r²SCAN+rVV10 predicts that an F atom (in ClF, which has no bond to the surface; bonded to Cl) of reacted ClF3 (split into ClF (with no bond to the surface), CH3F (with CH3 from the slab, with no bond to the surface) and F (on Si)) on Si(111)–CH₃ (one Si–CH₃ bond on each surface Si) (coverage 0.87 per nm²) (remark: other products may be lower) has an internuclear distance of the fluorine-chlorine bond of 1.66 Å and a vertical offset Δz from the highest non-H atom of the pre-adsorption surface of 2.8 Å.